Calculations on Hf2CrN (Immm) (on the lattice of Hf2TiN) with r2SCAN (remark: without LO-TO splitting) yield a highest-frequency Γ mode without LO–TO splitting of 592 cm-1.

With PBEsol, we obtain for AlTaO4 (I41md) (remark: without LO-TO splitting) a highest-frequency Γ mode without LO–TO splitting of 871 cm-1.

With PBEsol, we obtain for TiMoC (P31m) (remark: without LO-TO splitting) a highest-frequency Γ mode without LO–TO splitting of 699 cm-1.

With r2SCAN, we obtain for Cs5K3S2Se2 (Cm) (+2.4% uniaxial strain along [100], other dimensions held) (remark: without LO-TO splitting) a highest-frequency Γ mode without LO–TO splitting of 170 cm-1.

Calculations on LiSnNO (R3m) with PBEsol (remark: without LO-TO splitting) yield a highest-frequency Γ mode without LO–TO splitting of 648 cm-1.

Calculations on Hf2Ti3Rh (R-3m) with PBEsol (remark: without LO-TO splitting) yield a highest-frequency Γ mode without LO–TO splitting of 345 cm-1.

Calculations on BiRhCl6 (C2) with HSE06+D3(BJ) (remark: without LO-TO splitting) yield a highest-frequency Γ mode without LO–TO splitting of 325 cm-1.

With PBEsol, we obtain for YAgO2 (P63/mmc) (at 12 GPa) (remark: without LO-TO splitting) a highest-frequency Γ mode without LO–TO splitting of 724 cm-1.

Calculations on Li2Ba2PAs (P-6m2) with PET-OMat-S+D3(BJ) (machine-learned potential) (remark: without LO-TO splitting) yield a highest-frequency Γ mode without LO–TO splitting of 366 cm-1.

With rVV10, we obtain for laitakarite (Bi4Se3) (R-3m) (+3% biaxial strain in the (0001) plane) (remark: without LO-TO splitting) a highest-frequency Γ mode without LO–TO splitting of 143 cm-1.

Calculations on YCoAl2 (Cmcm) (+1% uniaxial strain along [100]) with HSE06 (remark: without LO-TO splitting) yield a highest-frequency Γ mode without LO–TO splitting of 344 cm-1.

Calculations on Cu3Sn2Pb (R32) with r2SCAN (remark: without LO-TO splitting) yield a highest-frequency Γ mode without LO–TO splitting of 210 cm-1.